First-principles data

crystal, system, functional, remark, result
gaseous ZrCl4(NCMe), name: (acetonitrile)tetrachlorozirconium, G0W0@ωB97X-D3(BJ)//ωB97X-D3(BJ), not checked against measurements, "binding energy of occupied level 1 (counted from the highest, with levels of like energy grouped) 11.0 eV; binding energy of occupied level 2 (counted from the highest, with levels of like energy grouped) 11.4 eV; binding energy of occupied level 3 (counted from the highest, with levels of like energy grouped) 11.4 eV; binding energy of occupied level 4 (counted from the highest, with levels of like energy grouped) 11.8 eV; binding energy of occupied level 5 (counted from the highest, with levels of like energy grouped) 12.2 eV; binding energy of occupied level 6 (counted from the highest, with levels of like energy grouped) 12.4 eV"
gaseous AlEtCl2, name: dichloro(ethyl)aluminium, G0W0@ωB97X-D3(BJ)//ωB97X-D3(BJ), -, "binding energy of occupied level 1 (counted from the highest, with levels of like energy grouped) 10.8 eV"